Computed values

LaAuOS (space group Cmme), neutral O vacancy, 32-atom cell
functional: MS0
remark: doubtful
total spin magnetic moment of the cell: 0.452 Bohr magnetons
largest local magnetic moment (spin contribution): 0.057 Bohr magnetons

magnesium manganese oxide Mg3MnO4 (space group Cmmm), iron substituting for manganese (Fe_Mn), 1 out of 8
functional: DFT-PBEsol
total spin magnetic moment of the cell: 1 Bohr magnetons
largest local magnetic moment (spin contribution): 4.212 Bohr magnetons

yttrium monoaluminate (space group Pnma), palladium substituting for aluminum (Pd_Al), 12.5% Pd doping
functional: r2SCAN+D3(BJ)-ATM
total spin magnetic moment of the cell: 1 Bohr magnetons
largest local magnetic moment (spin contribution): 0.606 Bohr magnetons

Fe1 H2 O5 P1 (space group C2/c), manganese substituting for iron (Mn_Fe), 1 out of 4
functional: LDA+U+SOC
remark: not the ground state
total spin magnetic moment of the cell: 18.99 Bohr magnetons
largest local magnetic moment (spin contribution): 4.308 Bohr magnetons
maximum magnitude of the site-projected orbital moment: 0.017 Bohr magnetons

scandium indium nitride Sc6InN7 (space group I4/mmm), carbon substituting for nitrogen (C_N) (site 3 of 4), 14.3% C doping
functional: r2SCAN+D3(BJ)
remark: doubtful
total spin magnetic moment of the cell: 0.309 Bohr magnetons
largest local magnetic moment (spin contribution): 0.126 Bohr magnetons

titanium bismuth iron oxide TiBi2FeO6 (space group R3), neutral bismuth-site vacancy (V_Bi) (site 1 of 2), 30-atom supercell
functional: DFT (LDA)
total spin magnetic moment of the cell: 15 Bohr magnetons
largest local magnetic moment (spin contribution): 4.073 Bohr magnetons

Ga2TeS (space group Cm), Zn substituting for Ga (site 1 of 6), 1 in 18
functional: r2SCAN+rVV10
remark: doubtful
total spin magnetic moment of the cell: 0.500 Bohr magnetons
largest local magnetic moment (spin contribution): 0.073 Bohr magnetons

titanite-type CaGe2O5 (space group C2/c), bismuth substituting for germanium (Bi_Ge) (4-fold site), 1 out of 8
functional: DFT-PBEsol
remark: doubtful: the moment doesn't fit the electron count, so bands are partly filled on this k-mesh
total spin magnetic moment of the cell: 0.778 Bohr magnetons
largest local magnetic moment (spin contribution): 0.148 Bohr magnetons

alpha-vanadia, gold substituting for vanadium (Au_V), 1 out of 8
functional: DFT-r2SCAN
total spin magnetic moment of the cell: 2 Bohr magnetons
largest local magnetic moment (spin contribution): 1.035 Bohr magnetons

K2 Li2 Se1 Te1 (space group P4mm), antimony substituting for tellurium (Sb_Te), 1 out of 4
functional: DFT-PBEsol
remark: doubtful
total spin magnetic moment of the cell: 0.333 Bohr magnetons
largest local magnetic moment (spin contribution): 0.120 Bohr magnetons

strontium bismuth selenide Sr3Bi2Se6 (space group R-3m), neutral selenium-site vacancy (V_Se) (next to 6 Sr), 33-atom supercell
functional: r2SCAN+D3(BJ)
remark: doubtful
total spin magnetic moment of the cell: 0.249 Bohr magnetons
largest local magnetic moment (spin contribution): 0.011 Bohr magnetons

trirutile-type magnesium ditantalate, copper substituting for magnesium (Cu_Mg), 1 out of 4
functional: DFT-PBEsol
total spin magnetic moment of the cell: 1 Bohr magnetons
largest local magnetic moment (spin contribution): 0.625 Bohr magnetons

As2 K2 Si1 (space group Ibam), selenium substituting for arsenic (Se_As), 1 out of 12
functional: DFT-PBEsol
remark: doubtful: it relaxed to a cell whose proportions differ from the given one's by over 8%
total spin magnetic moment of the cell: 0.590 Bohr magnetons
largest local magnetic moment (spin contribution): 0.059 Bohr magnetons

magnesium nickel iridium oxide MgNi2IrO6 (space group R3), cobalt substituting for nickel (Co_Ni) (site 1 of 2), 1 out of 8
functional: r2SCAN+rVV10
total spin magnetic moment of the cell: 11 Bohr magnetons
largest local magnetic moment (spin contribution): 1.385 Bohr magnetons

Al2Ti2GeO9 (space group C2/m), N substituting for O (site 1 of 7), 1 in 18
functional: DFT-r2SCAN
total spin magnetic moment of the cell: 1 Bohr magnetons
largest local magnetic moment (spin contribution): 0.617 Bohr magnetons

magnesium cadmium zinc sulfide Mg6CdZnS8 (space group P4/mmm), arsenic substituting for sulfur (As_S) (next to 6 Mg), 1 out of 16
functional: DFT-r2SCAN
remark: doubtful
total spin magnetic moment of the cell: 0.333 Bohr magnetons
largest local magnetic moment (spin contribution): 0.141 Bohr magnetons

intermetallic Fe3Co5 (space group P3m1), gold substituting for cobalt (Au_Co) (site 1 of 5), 20% Au doping
functional: DFT-r2SCAN
remark: doubtful
total spin magnetic moment of the cell: 15.72 Bohr magnetons

zinc-blende ZnS (space group F-43m), arsenic substituting for zinc (As_Zn), 1 out of 27
functional: PBEsol+SOC
remark: doubtful: the moment doesn't fit the electron count, so bands are partly filled on this k-mesh
total spin magnetic moment of the cell: 0.725 Bohr magnetons
largest local magnetic moment (spin contribution): 0.193 Bohr magnetons
maximum magnitude of the site-projected orbital moment: 0.009 Bohr magnetons

yttrium molybdenum nitride YMoN3 (space group C2/c), vanadium substituting for molybdenum, 1 out of 8
functional: WC
total spin magnetic moment of the cell: 0.995 Bohr magnetons
largest local magnetic moment (spin contribution): 0.544 Bohr magnetons

bismuth indium iron oxide Bi2InFeO6 (space group R3), neutral bismuth-site vacancy (V_Bi) (site 1 of 2), 30-atom supercell
functional: WC
total spin magnetic moment of the cell: 12 Bohr magnetons
largest local magnetic moment (spin contribution): 3.856 Bohr magnetons

sodium calcium vanadium oxide NaCaVO4 (space group Cmcm), titanium substituting for vanadium (Ti_V), 1 out of 4
functional: DD-RSH-CAM
total spin magnetic moment of the cell: 1 Bohr magnetons

MgCoF5 (space group C2/c), neutral Mg vacancy, 28-atom cell
functional: DFT-r2SCAN
remark: not the ground state
total spin magnetic moment of the cell: 16 Bohr magnetons
largest local magnetic moment (spin contribution): 3.343 Bohr magnetons

bismuth trisulfide (space group P-1), neutral bismuth-site vacancy (V_Bi) (site 3 of 3), 30-atom supercell
functional: DFT-HSE06
remark: doubtful
total spin magnetic moment of the cell: 0.000 Bohr magnetons
largest local magnetic moment (spin contribution): 0.000 Bohr magnetons

strontium zirconium tin oxide Sr2ZrSnO6 (space group P2_1/c), bismuth substituting for tin (Bi_Sn), 1 out of 4
functional: DFT-PBEsol
remark: doubtful
total spin magnetic moment of the cell: 0.109 Bohr magnetons
largest local magnetic moment (spin contribution): 0.018 Bohr magnetons